Simulation summary

With rev-vdW-DF2, we obtain for the bond scission of adsorbed CCHCHCCHCHC that gives CCHCHCCHCC* and H* on rhodium (211) a C-H distance in the transition state (breaking bond) of 1.60 Å, a magnitude of the transition state's imaginary frequency (rigid slab) of 1105 cm-1, a net Bader charge on the adsorbate in the transition state of -1.05 e and a zero-point correction to the forward barrier of -0.19 eV.

With optB88-vdW//r2SCAN+rVV10, we obtain for aniline adsorbed on α-cristobalite SiO2(101) slab terminated with NH2 at 4.9 groups/nm² (in-plane cell area 1.63 nm²) (remark: not checked against measurements; the slab has a lower form; the surface is metastable, as it has a lower form) a molecular adsorption energy (negative if bound) of -0.82 eV.

With r2SCAN+rVV10, we obtain for interstitial Au in h-BN [P63/mmc] (remark: the spin is unsure; a lower state may be missing) a unpaired electrons (charge +1) of 0.0, a unpaired electrons (charge 0) of 1, a unpaired electrons (charge -1) of 0.0 and a local moment on the Au atom (charge 0, in its PAW sphere) of 0.30 μB.

With RPBE ΔSCF on r2SCAN+rVV10 geometries, we obtain for a surface Mo atom (bonded to O and 10 Mo, and to C and O of the adsorbate; 1.1 Å below the adsorbate-free surface's top heavy atom; one of 2 alike) beside reacted Mo(CO)6 (split into C5MoO5 (on Mo and O) and CO (on Mo)) on 0.5 ML O(3-fold hollow)/Mo(110)-(2×1) (surface concentration Γ = 0.89 nm⁻²) (remark: its lab check passed, but had no case like this; other products may be lower) a core-level Mo 3d5/2 binding energy (from the Fermi level, calibrated to one measured line) of 228.04 eV and a core-level Mo 3d5/2 binding-energy shift (relative to the substrate's own line) of 0.14 eV.

With HSE06, we obtain for interstitial Ru in zinc-blende GaAs [F-43m] (remark: a lower state may be missing; this method missed its lab check) a lowest stable charge of 0.00 e.

With PBE0-D3(BJ)/SMD//B3LYP-D4, we obtain for the hydrolysis of the Si–C bond in Si(CH2SiH3)2(OH)-CH2SiH3 (a cluster model of SiC or SiCO) by water in aqueous solution (+3 explicit H2O, pure H2O, direct, no adduct) (remark: this method missed its lab check; the change with temperature is unreliable) a log10 of the Eyring rate per bond in s⁻¹ (80 °C, in pure water) of -14.9 and a log10 of the Eyring rate per bond in s⁻¹ (160 °C, in pure water) of -11.2.

With ωB97M-V//ωB97X-D3(BJ), we obtain for gaseous Ta(O)H(OiPr) (name: hydrido(isopropoxo)oxotantalum) (remark: not checked against measurements) an adiabatic electron affinity of 1.04 eV.

With ωB97X-D3(BJ), we obtain for gaseous YBr⁺ (doublet, cation of: yttrium monobromide) a Y-Br distance of 2.444 Å.